Simulation summary

Calculations on CuMn2S4 (Fd-3m) with PET-OMat-S (machine-learned potential) yield a compression modulus of 103 GPa.
With r2SCAN, we obtain for SrFeRhP2 (I-4m2) a compression modulus of 98 GPa.
Calculations on NiC2N2SeS (Cm, no. 8) with r2SCAN+rVV10 yield a compression modulus of 28 GPa.
Calculations on Cs4PdPtNi2H12 (C2/m) with PET-OMat-S (machine-learned potential) yield a compression modulus of 23 GPa.
Calculations on Ti3VCo4 (P4/mmm, no. 123) with PBEsol yield a compression modulus of 190 GPa.
With PBEsol, we obtain for ordered Hg0.4Zn0.6S (Imm2, no. 44) a compression modulus of 70 GPa.
With PET-OMat-S (machine-learned potential), we obtain for LaTiIr2Ga (I-4m2, no. 119) a compression modulus of 131 GPa.
With PET-OMAD-S (machine-learned potential), we obtain for Hf8NbC6 (C2/m, no. 12) a compression modulus of 170 GPa.
With SevenNet-0 (machine-learned potential), we obtain for RhCoRu2Ni2 (Cm, no. 8) a compression modulus of 235 GPa.
Calculations on ordered MgS0.75Te0.125Se0.125 (I-42m, no. 121) with PBEsol yield a compression modulus of 53 GPa.
With SevenNet-0 (machine-learned potential), we obtain for Ta3MoRu10Co2 (I4/mmm, no. 139) a compression modulus of 261 GPa.
Calculations on YIn2GaAl3N7 (Cm, no. 8) with PET-MAD-S 1.6 (machine-learned potential) yield a compression modulus of 164 GPa.